Calculated properties

## monoclinic hafnium oxide, defect pair of Ca substituting for Hf and Zr substituting for Hf, charge -1, spin 1/2, about C1 symmetry, nucleus: O with 2 Hf at 2.04 to 2.12 Å, 1 O at 2.13 Å and 1 Ca at 2.36 Å, with the most spin
r²SCAN on HSE06 geometries results
remark: this charge is never the stable one
quadrupole coupling eQVzz/h of ¹⁷O: -9.76 MHz
net spin on the atom (in its Voronoi cell): 0.577 electrons

## beta-gallium oxide, defect pair of Be substituting for Ga and In substituting for Ga, charge 0, spin 1/2, on the Ga site with 4 O at a mean 1.84 Å and the Ga site with 6 O at a mean 2.00 Å, about C1 symmetry, nucleus: O with 1 Be at 1.84 Å, 1 Ga at 2.10 Å and 1 In at 2.22 Å, with the most spin
r²SCAN on HSE06 geometries results
quadrupole coupling eQVzz/h of ¹⁷O: -12.0 MHz
net spin on the atom (in its Voronoi cell): 0.794 electrons